First-principles data

When MoAsP (space group C2/m, monoclinic) is calculated with PET-OMAD-S (machine-learned potential) (remark: without LO-TO splitting), the highest optical phonon frequency at Γ is 375 1/cm.